DFT results

Q: What does HSE give for Lu₃Ru₂Zn₄ (space group No. 12)?
A: The E_f is -0.36 eV per atom.

Task: estimate the GGA-PBEsol result for PbHgSe₂ (space group No. 62).
Answer: hole conductivity effective mass (directional harmonic mean) 0.347 m_e and total energy with respect to the P3m1 structure -0.35 meV per atom

Task: estimate the r²SCAN result for SrScS₂ (space group No. 74) (C2/m order).
Answer: electronic DOS in a window of about ±0.4 eV centered on the Fermi energy 0.433 states/eV per atom and configurational energy (R3̄m ordering taken as zero) 74.91 meV per atom

Task: estimate the TASK result for InSbS₃ (space group No. 156) (remark: doubtful).
Answer: electron band mass 0.29 m_e

Q: What does GGA-PBEsol give for RbAuF₆ (space group No. 148) (+1% biaxial strain in the (0001) plane, other dimensions held)?
A: The E_strain is -0.386 meV per atom and the mean in-plane stress (negative in compression) is 0.331 GPa.

Task: estimate the r²SCAN result for La₅CSe₄ (space group No. 79).
Answer: bulk modulus B_0 71 GPa

Q: What does LDA give for MnFe₂Cd (space group No. 123) (remark: doubtful)?
A: The cell volume per atom is 12.4 Å^3/atom.

Q: What does GGA-PBEsol give for YAuO₂ (space group No. 194) (+1.5% uniaxial strain along [11-20]) (remark: without LO-TO splitting)?
A: The top zone-centre optical mode is 683 cm-1.